MgCu2-type YPt2(110)/B3 AlSb(110) interface by r2SCAN+rVV10 → minimum interfacial distance 2.41 Å, potential step due to the interface dipole -0.0565 eV
cubic ScPt(110)/body-centered cubic Nb(110) interface by r2SCAN+rVV10 → ideal work of separation 3.67 J m-2, minimum interfacial distance 2.80 Å, contact potential -1.03 eV